crystal  symmetry  case  theory  remark  result
a-HfO2 (6.7 OH/nm²)  -  reaction O-H* + HfCp2Cl2 → O-Hf(C5H5)2Cl* + HCl (HfCp2Cl2 = dichlorobis(cyclopentadienyl)hafnium) at a full inhibitor layer of butanethiol (bound by BuSH + OH* → C4H9S* + H2O; 3.3 per nm²), 1.19 nm² cell  rev-vdW-DF2//r²SCAN+rVV10  not checked against measurements; from a constrained structure, not a true saddle; one patch of a glass that a learned potential made; the products lie above the transition state; the top may be a constrained point on the way into the layer  transition-state energy referenced to the reactants at infinite separation 0.98 eV; inhibitor-induced shift in transition-state energy (inhibited minus uninhibited surface, each at its best site) 1.32 eV
quartz (SiO2)  P3_221  oxygen–germanium complex (O_i–Ge_Si), charge -2, atom: Ge with 5 O at 1.79 to 1.86 Å, part of the defect  PBEsol ΔSCF on r²SCAN geometries  such values missed their lab check  Ge 2p XPS chemical shift vs. Ge on the Si site (q = 0) -3.21 eV
α-Al2O3  R-3c  oxygen–hydrogen complex (O_i–H_i), charge +1  r2SCAN  -  Bader partial charge q on one oxygen atom lying 0.7 Å from the defect center -0.88 e; Bader partial charge q on one oxygen atom lying 1.7 Å from the defect center -1.59 e; Bader partial charge q on one oxygen atom lying 1.8 Å from the defect center -0.85 e; average Bader charge of 3 Al atoms 2.2 Å from the defect center 2.51 e; Bader partial charge q on one oxygen atom lying 2.2 Å from the defect center -1.65 e; Bader partial charge q on one oxygen atom lying 2.3 Å from the defect center -1.67 e
amorphous In-Ga-Zn oxide (In:Ga:Zn = 1:3:2)  -  Ga atom (neighbours O at 1.81, 1.84, 1.87 and 1.91 Å; nearest metal Ga at 2.77 Å; 3.61 Å from the defect) at an O vacancy (charge +1; the missing O was bonded to 3 Ga; nearest metals Ga at 1.9 Å, Ga at 1.9 Å, Ga at 2.1 Å, Ga at 3.5 Å and Ga at 3.6 Å)  r2SCAN  a learned potential made the glass; this form is never the stable one in HSE06  Ns↑ − Ns↓ in the atom's PAW sphere 0.006 electrons; p component of the local spin magnetization in the PAW sphere 0.006 electrons; d-orbital spin population in the atom's PAW sphere 0.001 electrons
amorphous InGaZnO4 of low density (5.24 g/cm³)  -  O atom (bonded to 2 In and 1 Ga; to 3 In and 1 Ga without the defect; 3.06 Å from the defect) at an O vacancy (charge 0; the missing O was bonded to 2 In and 1 Ga; nearest metals In at 1.7 Å, In at 1.8 Å, Ga at 2.2 Å, Ga at 2.9 Å and In at 3.4 Å)  r2SCAN  not checked against measurements; a learned potential made the glass; with the core hole its sign may differ  O 1s BE shift (initial state only) vs. mean O BE of the defect-free film -0.16 eV; ΔEB(O 1s, initial state) with respect to the same site in the defect-free cell -0.47 eV
Al(CH3)3 adsorbed on Br-precovered Mo(110) with 5.3 Br atoms per nm²  -  1.12 nm² cell  r²SCAN+rVV10//rev-vdW-DF2  the same calculation in rev-vdW-DF2 missed its lab check on clean surfaces; the layer rearranges into a higher form than its reference, and a lower one may exist; an adsorbed state may be short-lived  E_ads (negative if bound) -1.30 eV; shift in adsorption energy vs. the clean surface (positive if weaker) 0.86 eV
solid Y(C5HMe4)3 (C5HMe4 has SMILES Cc1c(C)c(C)[cH-]c1C)  -  molecular crystal, space group R-3, 2 formula units per primitive cell  rev-vdW-DF2  -  D_calc 1.336 g/cm3; lattice constant a 15.373 Å; lattice constant c 16.489 Å; Γ-point frequency of the lowest optical branch 34 cm^-1
ZrO2 (Pca2₁) doped with Ti at 6.25% of the cation sublattice  -  (001) film at 0% biaxial strain, one quasi-random Zr30Ti2O64 cell  HSE06 on r²SCAN+rVV10 geometries  not checked against measurements  computed bandgap energy (counting any defect levels) 4.68 eV
bare (0001)-oriented ruthenium surface  -  surface Ru atom (bonded to 9 Ru, and to O of the adsorbate; level with the adsorbate-free surface's top heavy atom; one of 5 alike) beside reacted MeSO3H (split into CH3O2S (on Ru) and OH (on Ru)), coverage 0.99 per nm²  PBEsol ΔSCF on r²SCAN+rVV10 geometries  its lab check passed, but had no case like this; other products may be lower  Ru 3d5/2 core-level binding energy (CLBE, Fermi-level reference, aligned to one measured peak) 279.82 eV; Ru 3d5/2 binding energy shift relative to the substrate peak -0.17 eV
180° domain wall on (21-30) in wurtzite-type AlN containing a N vacancy  -  an IDB* with a kink every 2½ cells, whose step moves those kinks, charge +3, one defect per 123 Å² of wall  LDA on r²SCAN+rVV10 geometries  not checked against measurements  energy barrier for moving the defect-free domain wall over the same wall area 1.448 eV
amorphous In-Ga-Zn oxide (In:Ga:Zn = 5:1:3)  -  O atom (bonded to 2 In, 1 Ga and 1 Zn at 1.90 to 2.30 Å), defect-free, quenched sample 3  LAK on r²SCAN geometries  such values missed their lab check; a learned potential made the glass  ¹⁷O C_Q 1.97 MHz
CHOH adsorbed on Rh(111) with a precoverage of 6.0 CO nm⁻²  -  1.01 nm² cell  rev-vdW-DF2  this method missed its lab check on clean surfaces  E_f [CH4(g)/H2O(g)/H2(g) reference] 1.02 eV; shift in adsorption energy vs. the clean surface (positive if weaker) -0.19 eV